crystal, system, method, remark, result
bare tungsten(110), "reaction Hf(NO3)4 → HfN4O12* (with its ring open) at a full inhibitor layer of aniline (bound by aniline → C6H6N* + ½ H2; 2.7 per nm²), cell footprint 1.48 nm², gas pressure set to 10 Pa", transition-state theory on rev-vdW-DF2//r2SCAN+rVV10, "not checked against measurements; from a constrained structure, not a true saddle; the inhibitors move aside, over an unknown barrier; with estimated vibrations", log10(k_−1/s⁻¹) for the reverse step at 250 °C -8.2; log10 of the reactive sticking probability at 250 °C 0.0
bare TiN(100), "reaction [C5H7O2]* + Zr(NMe2)4 → NMe2* + [C5H7O2]Zr(NMe2)3* (Zr(NMe2)4 = tetrakis(dimethylamido)zirconium) at a full inhibitor layer of acetylacetone (enol) (bound by Hacac → C5H7O2* + ½ H2; 3.4 per nm²), less one molecule per cell,, 1.78 nm² cell, gas at 10 Pa", transition-state theory on rev-vdW-DF2//r2SCAN+rVV10, "not checked against measurements; from a constrained structure, not a true saddle; other bonds change too; the top may be a constrained point on the way into the layer; with estimated vibrations", log10(k_−1/s⁻¹) for the reverse step at 250 °C 1.4
a-SiO₂ with an OH site density of 4.1 sites/nm², "reaction O-H* + Mn(iPr-amd)2 → O-Mn(iPr-amd)* + HiPr-amd (Mn(iPr-amd)2 = bis(N,N'-diisopropylacetamidinato)manganese) at a full inhibitor layer of (dimethylamino)trimethylsilane (bound by SiMe3(NMe2) + H* → SiC3H9* + C2H7N; 2.8 per nm²), less one molecule per cell,, cell footprint 1.45 nm², gas pressure set to 10 Pa", transition-state theory on ωB97M-V//r2SCAN+rVV10, not checked against measurements; one patch of a glass that a learned potential made; the slab has a lower form; with estimated vibrations, log10(k_−1/s⁻¹) for the reverse step at 250 °C 3.9; log10 of the first-order rate constant for desorption of the gaseous product in s⁻¹ at 250 °C 10.8; log10 of the reactive sticking probability at 250 °C -4.9
bare copper(110), "reaction Ru(tmm)(CO)3 → Ru(CO)3* + tmm* (Ru(tmm)(CO)3 = tricarbonyl(trimethylenemethane)ruthenium), cell footprint 1.08 nm², gas pressure set to 10 Pa", transition-state theory on rev-vdW-DF2//r2SCAN+rVV10, this method missed its lab check on sticking probabilities; a higher saddle may lie on the way; crowded by its periodic images, log10(k_−1/s⁻¹) for the reverse step at 250 °C 6.6
a-Al₂O₃ with an OH site density of 7.2 sites/nm², "reaction C10H23OSi* + H2 → C10H24OSi + H* at a full inhibitor layer of (dimethylamino)dimethyl(octyl)silane (bound by SiMe2(nOct)(NMe2) + H* → SiC10H23* + C2H7N; 2.7 per nm²), cell footprint 1.11 nm², gas pressure set to 10 Pa", transition-state theory on HSE06-D3(BJ)//r2SCAN+rVV10, r2SCAN+rVV10 missed its lab check on layers' densities and losses; crowded by its periodic images; one patch of a glass that a learned potential made; the slab has a lower form, log10(k_−1/s⁻¹) for the reverse step at 250 °C 12.0; log10 of the reactive sticking probability at 250 °C -19.3
a-HfO₂ with an OH site density of 6.7 sites/nm², "reaction O-H* + Hf(OiPr)4 → O-Hf(OiPr)3* + iPrOH (Hf(OiPr)4 = tetraisopropoxohafnium) at a full inhibitor layer of bis(dimethylamino)dimethylsilane (bound by SiMe2(NMe2)2 + H* → SiC4H12N* + C2H7N; 1.7 per nm²), less one molecule per cell,, cell footprint 1.19 nm², gas pressure set to 10 Pa", transition-state theory on ωB97M-V//r2SCAN+rVV10, not checked against measurements; one patch of a glass that a learned potential made; with estimated vibrations, log10(k_−1/s⁻¹) for the reverse step at 250 °C 6.4; Arrhenius-form activation energy for release of the gaseous product from the surface at 250 °C 0.79 eV; log10 of the first-order rate constant for desorption of the gaseous product in s⁻¹ at 250 °C 9.8; log10 of the reactive sticking probability at 250 °C 0.0
bare ruthenium(0001), "reaction Cu(hfac)2 → C10HCuF12O4* + H* (by C-H scission; Cu(hfac)2 = bis(hexafluoroacetylacetonato)copper), cell footprint 1.57 nm², gas pressure set to 10 Pa", transition-state theory on r2SCAN+rVV10, this method missed its lab check on sticking probabilities, log10(k_−1/s⁻¹) for the reverse step at 250 °C 0.2; log10 of the reactive sticking probability at 250 °C 0.0
bare Mo(110), "reaction Ru(cymene)(chd) → C16H21Ru* + H* (by C-H scission; Ru(cymene)(chd) = (1,3-cyclohexadiene)(p-cymene)ruthenium), 1.12 nm² cell, gas at 10 Pa", transition-state theory on optB88-vdW//r2SCAN+rVV10, r2SCAN+rVV10 missed its lab check on sticking probabilities; crowded by its periodic images, log10(k_−1/s⁻¹) for the reverse step at 250 °C 10.2; log10 of the reactive sticking probability at 250 °C 0.0
a-MoO₃ with 4.1 OH/nm² (Mo native oxide model), "reaction Ru(EtCp)2 → C14H17Ru* + H* (by C-H scission; Ru(EtCp)2 = bis(ethylcyclopentadienyl)ruthenium) at a full inhibitor layer of bis(dimethylamino)dimethylsilane (bound by SiMe2(NMe2)2 + H* → SiC4H12N* + C2H7N; 2.0 per nm²), less one molecule per cell,, cell footprint 1.46 nm², gas pressure set to 10 Pa", transition-state theory on HSE06-D3(BJ)//r2SCAN+rVV10, "not checked against measurements; from a constrained structure, not a true saddle; one patch of a glass that a learned potential made; with estimated vibrations", log10(k_−1/s⁻¹) for the reverse step at 250 °C 3.2
w-CoO(0001) with a bridging OH density of 5.7 × 10¹⁴ cm⁻² (Co native oxide model), "reaction O-H* + Ru(tmm)(CO)3 → O-Ru(CO)3(tmm·H)* (Ru(tmm)(CO)3 = tricarbonyl(trimethylenemethane)ruthenium) at a full inhibitor layer of butylphosphonic acid (bound by BuPO3H2 → PC4H10O3* + H*; 2.8 per nm²), cell footprint 1.40 nm², gas pressure set to 10 Pa", transition-state theory on rev-vdW-DF2//r2SCAN+rVV10, "not checked against measurements; a higher saddle may lie on the way; a product has no bond to the surface, and might desorb; a surface atom is drawn up, over an unknown barrier; an unconfirmed saddle; other bonds change too; the true top may be higher; this method nearly closes the oxide's gap; with estimated vibrations", log10(k_−1/s⁻¹) for the reverse step at 250 °C 6.5
hydroxylated h-La₂O₃(0001) with 10.0 OH nm⁻², "reaction O-H* + HfCl4 → O-HfCl3* + HCl, cell footprint 1.20 nm², gas pressure set to 10 Pa", transition-state theory on HSE06-D3(BJ)//r2SCAN+rVV10, "r2SCAN+rVV10 missed its lab check on sticking probabilities; a higher saddle may lie on the way; other bonds change too; the saddle may be that of another motion; the slab has a lower form; the surface has many forms, and lower ones may exist", log10(k_−1/s⁻¹) for the reverse step at 250 °C 11.1
bare cobalt(0001), "reaction C2H5O* + H2 → EtOH + H* at a full inhibitor layer of ethanol (bound by EtOH → C2H5O* + ½ H2; 5.4 per nm²), cell footprint 1.47 nm², gas pressure set to 10 Pa", transition-state theory on optB88-vdW//r2SCAN+rVV10, r2SCAN+rVV10 missed its lab check on layers' densities and losses, log10(k_−1/s⁻¹) for the reverse step at 250 °C 5.5; Arrhenius-form activation energy for release of the gaseous product from the surface at 250 °C 0.50 eV; log10 of the first-order rate constant for desorption of the gaseous product in s⁻¹ at 250 °C 11.8; log10 of the reactive sticking probability at 250 °C -8.3
"θ-TaN(0001), with a full layer of NH in the places of the next N", "reaction N-H* + MoF6 → N-MoF5* + HF, cell footprint 0.89 nm², gas pressure set to 10 Pa", transition-state theory on r2SCAN+rVV10, this method missed its lab check on sticking probabilities; its electronic state is in doubt, log10(k_−1/s⁻¹) for the reverse step at 250 °C 1.8; log10 of the reactive sticking probability at 250 °C -2.4
"germanium (100) surface, 2×1 dimer reconstruction, with one hydrogen atom on each dimer atom", "reaction Ge-H* + RuO4 → Ge-(RuO4·H)*, cell footprint 1.28 nm², gas pressure set to 10 Pa", transition-state theory on rev-vdW-DF2//r2SCAN+rVV10, this method missed its lab check on sticking probabilities; a lower path may exist; the path was followed in a higher electronic state, log10(k_−1/s⁻¹) for the reverse step at 250 °C -3.8; log10 of the reactive sticking probability at 250 °C -0.2